{"compound": "β-Si3N4", "space_group": "P63/m", "system": "Ti on Si's site next to interstitial H, charge -1, Cs symmetry", "method": "HSE06 at r²SCAN's lattice", "H-Ti bond distance at the defect site [Å]": 1.726}